DFT results

Formula; Space group; Theory; Energy of formation [eV per atom]
AlMnSi; P4/nmm, #129; r2SCAN+rVV10; -0.34
Hg2SnSe4; P212121; r2SCAN+rVV10; -0.29
GeSiTe₃; R3̄, #148; r2SCAN+rVV10; -0.06
Cr₃Fe₂O₁₂; R3̄, #148; r2SCAN+U; -1.63